When a Ga atom (with a share of the trapped electrons; neighbours O at 1.84, 1.88 and 1.89 Å; nearest metal Zn at 2.56 Å; 1.67 Å from the defect) at an O vacancy holding one H (charge -1; as H on metal; the missing O was bonded to 1 Ga and 2 Zn; nearest metals Zn at 1.3 Å, Zn at 1.6 Å, Ga at 1.7 Å, In at 3.1 Å and Zn at 3.5 Å) in a-InGaZnO4 (low density, 5.24 g/cc) is calculated with r2SCAN meta-GGA (remark: such values missed their lab check; a learned potential made the glass; metals trap two of the electrons, and in HSE06 such forms are almost never as stable as charge +1), the ⁷¹Ga NMR quadrupolar coupling parameter C_Q is -8.0 MHz and the quadrupolar asymmetry parameter η_Q is 0.56.